formula & space group & case & theory & volume [Å^3/atom] \\
\hline
SiGe4C & P3m1, no. 156 & under an applied pressure of 6 GPa & HISS & 17.4 \\
CaIrN & P42/mmc & - & LDA & 15.0 \\
Ba2SrIn2AsP3 & Cm & - & SevenNet-0 (machine-learned potential) & 29.0 \\
Cu2HgSnS4 & I-42m, no. 121 & ε_biax = -0.75% in the (001) plane & HSE06 & 21.5 \\
TaNbMo2C2 & P3m1, no. 156 & - & TPSS & 13.2 \\
InGa4PSb4 & I-4, no. 82 & - & r2SCAN & 27.9 \\
CoAuBi3 & P21/m, no. 11 & ε_biax = +1% in the (001) plane & r2SCAN & 25.0 \\
NaAlSnTe2Se2 & C2 & - & AM05 & 33.4 \\